{"formula": "CsRb5BaSi8O20", "sg": "#6", "xc": "HSE06", "calculated lowest direct bandgap [eV]": 6.07, "calculated fundamental gap including spin–orbit effects [eV]": 5.94}
{"formula": "Ba2HgF6", "sg": "P21/c", "xc": "r²SCAN", "modulus of rigidity [GPa]": 18, "E-modulus [GPa]": 50}
{"formula": "Mg3Al2Si6O18", "sg": "#66", "xc": "DD-r2SCANH", "Eg^dir − Eg (DD-r2SCANH) [eV]": 0.00}
{"formula": "Cs2CaCdF6", "sg": "#225", "xc": "a learned potential, quasi-harmonic to first order, on a structure that the potential relaxed and DFT didn't", "thermal expansion coefficient along the c axis at 300 K from a machine-learned potential [ppm/K]": 14.4}
{"formula": "Na2W2O5N", "sg": "#123", "xc": "r²SCAN", "bulk modulus B [GPa]": 232}
{"formula": "NaTi2BrCl8", "sg": "#11", "xc": "r2SCAN+U+rVV10", "average sound velocity vm [km s⁻¹]": 2.02, "maximum sound velocity over all directions [km s⁻¹]": 3.85, "min. single-crystal sound speed (all directions) [km s⁻¹]": 1.63, "characteristic acoustic impedance of the polycrystalline material [MRayl]": 8.7, "amorphous limit of the lattice thermal conductivity at 300 K from the Cahill model [W m⁻¹ K⁻¹]": 0.43}
{"formula": "Sr3Ca2Pt4Zn2P6", "sg": "#164", "xc": "r²SCAN", "formation energy [eV per atom]": -1.13}
{"formula": "W2Be2C3", "sg": "#194", "case": "temperature: 300", "xc": "r²SCAN", "remark": "without scattering by electrons; metallic, and in good metals electrons carry most of the heat; the lattice part leaves out scattering by electrons, so may be too high", "lattice contribution to the thermal conductivity at 300 K, maximized over direction (Boltzmann equation, r2SCAN functional) [W m⁻¹ K⁻¹]": 117.81, "r2SCAN-BTE orientationally averaged lattice thermal conductivity at 300 K in the isotopically pure limit [W m⁻¹ K⁻¹]": 100.60, "phononic thermal conductivity κph parallel to the crystallographic a axis at 300 K from the BTE at the r2SCAN level [W m⁻¹ K⁻¹]": 117.81, "phonon thermal conductivity along b at 300 K from r²SCAN Boltzmann transport calculations [W m⁻¹ K⁻¹]": 117.81, "c-axis κ_lat at 300 K from first-principles Boltzmann transport (r²SCAN) [W m⁻¹ K⁻¹]": 35.69}
{"formula": "Ti3Ru3AsP2", "sg": "#174", "xc": "r2SCAN+rVV10", "atomic volume [Å^3/atom]": 13.9}
{"formula": "SrMg5Pd", "sg": "Cmcm", "case": "spin-orbit: if heavy", "xc": "r²SCAN", "electrical resistivity due to phonon scattering at 300 K in the direction of highest conductivity (r²SCAN plus any spin-orbit coupling correction) [uOhm cm]": 9.07, "resistivity along the most resistive direction divided by that along the least resistive (r²SCAN, any spin-orbit correction included)": 2.37, "ρph(77 K) from Ziman's formula (r2SCAN, with any SOC correction) [uOhm cm]": 2.17, "r2SCAN phonon-limited temperature coefficient of resistivity α at 300 K with any correction for spin-orbit coupling [% per K]": 0.363, "electron momentum relaxation time at 300 K (Drude model) [fs]": 17.6, "plasma energy ħω_p (r2SCAN) [eV]": 4.48}
{"formula": "Sc3HfN4", "sg": "#65", "case": "spin-orbit: if heavy", "xc": "the Boltzmann equation for a metal (r2SCAN, scaled by Ziman's formula, with PBEsol's spin-orbit correction)", "ρph(77 K) from Ziman's formula (r2SCAN, with any SOC correction) [uOhm cm]": 0.43}
{"formula": "Cs6CdTl6Ge6", "sg": "R-3", "case": "(10-11) surface", "xc": "PBEsol", "specific surface energy [J/m2]": 0.13}
{"formula": "BST50 (BaSrTi2O6)", "sg": "#123", "xc": "G₀W₀@r2SCAN, before the exciton", "calculated Eg (G0W0, no excitonic correction) [eV]": 3.46}
{"formula": "ScNb4Te4", "sg": "#87", "case": "(110) surface plane", "xc": "r2SCAN+rVV10", "specific surface energy [J/m2]": 0.87}
{"formula": "K2TlGaSn4", "sg": "#9", "case": "temperature: 600, bands: hse06, carriers: holes, doping: 19", "xc": "r2SCAN's bands fitted to HSE06's (with spin-orbit coupling)", "HSE06+SOC band gap of the bands used [eV]": 0.44}
{"formula": "molybdenum monoboride (MoB)", "sg": "#62", "case": "spin-orbit: if heavy", "xc": "anisotropic Eliashberg theory in r2SCAN", "anisotropic Eliashberg Tc with the r2SCAN functional (incl. SOC correction, if any) [K]": 13.8}
{"formula": "Na2TaWO6", "sg": "#155", "xc": "r²SCAN", "ρph(300 K) along the best-conducting direction (r2SCAN) [uOhm cm]": 19.82, "ratio of the largest to the smallest principal resistivity calculated with r2SCAN": 2.65, "r2SCAN electron-phonon resistivity at 77 K in the Ziman approximation [uOhm cm]": 1.72, "r2SCAN relative temperature coefficient of the electron-phonon resistivity, d(ln ρ)/dT, at 300 K [% per K]": 0.484, "r2SCAN Drude scattering time τ at 300 K [fs]": 18.7, "plasma energy ħω_p (r2SCAN) [eV]": 3.24}
{"formula": "ZnBe3Te4", "sg": "#121", "case": "carriers: holes", "xc": "PBEsol, with the gap widened to HSE06's", "high-frequency dielectric constant with the band gap corrected to the HSE06 value": 7.0, "total (electronic + ionic) dielectric constant with the gap shifted to that of HSE06": 8.6}
{"formula": "LiGe2Br5", "sg": "#12", "xc": "r2SCAN+rVV10", "formation energy [eV per atom]": -0.84}
{"formula": "W3MoRe2C6", "sg": "#174", "case": "(10-10) surface plane", "xc": "r²SCAN", "specific surface energy [J/m2]": 3.73}
{"formula": "In2AsSe", "sg": "#123", "xc": "r²SCAN", "calculated energy gap [eV]": 0.00}
{"formula": "YThH4", "sg": "#141", "xc": "PBEsol", "bulk modulus B [GPa]": 92}
{"formula": "Cu2GaAlSe4", "sg": "#7", "xc": "r²SCAN", "bulk modulus B [GPa]": 70}
{"formula": "K4ZnSeS2", "sg": "#2", "xc": "HSE06", "formation energy [eV per atom]": -1.14}